We ran r2SCAN+rVV10 on the reaction Ga-N-H* + SiH2Cl2 → Ga-N-SiH2Cl* + HCl (next cycle's ligand exchange; following N-H* + GaMe3 → N-GaMe2* + CH4 and then N-GaMe2* + NH3 → N-GaMe(NH2)* + CH4 and then N-GaMe(NH2)* + NH3 → N-Ga(NH2)2* + CH4; the grafted Ga is bonded to one N and one NH2 of the surface) on β-Si3N4(0001) with 6.0 NH2 and 6.0 NH per nm² (1.50 nm² cell) and found that its d(Si–N) of the new bond in the product is 1.67 Å.
When the reaction N-H* + SiH3(NiPr2) → N-SiH3* + HNiPr2 (first ligand exchange) on TiN(111) surface with every next-layer N site occupied by NH (0.93 nm² cell) is calculated with r2SCAN+rVV10, the d(Si-N) of the new bond, product is 1.70 Å.
When the reaction SiH2Cl2(g) → SiH2Cl* + Cl* (dissociative adsorption; SiH2Cl goes to the N atom and Cl to the Al atom) at two bonded surface atoms (bare Al and bare N) on clean AlN(11-20) (1.07 nm² cell) is calculated with r2SCAN+rVV10, the d(Si–N) of the new bond in the product is 1.70 Å and the d(Cl–Al) of the new bond in the product is 2.15 Å.
We ran r2SCAN+rVV10 on the reaction N-H* + SiH3(NiPr2) → N-SiH3* + HNiPr2 (first ligand exchange) on (10-10) face of GaN with all outermost Ga singly NH2-terminated and all outermost N singly H-terminated (0.99 nm² cell) and found that its d(Si–N) of the new bond in the product is 1.71 Å.